Calculated properties

| Crystal | Space group | Functional | Hill-averaged shear modulus G$_H$ [GPa] | Young's modulus (Voigt–Reuss–Hill average) [GPa] | Stiffness matrix element C11 [GPa] | Stiffness matrix element C12 [GPa] | Stiffness matrix element C13 [GPa] | Stiffness matrix element C33 [GPa] |
|---|---|---|---|---|---|---|---|---|
| Ag$_2$AlGaS$_4$ | I$\bar{4}$2m, tetragonal | MACE-MPA-0 (machine-learned potential) | 20.23 | 54.61 | 70.94 | 51.25 | 53.02 | 94.87 |
| HgSe$_2$Zn | P6$_3$mc, hexagonal | PET-OMat-S (machine-learned potential) | 18.90 | 50.00 | 70.46 | 36.00 | 30.74 | 88.07 |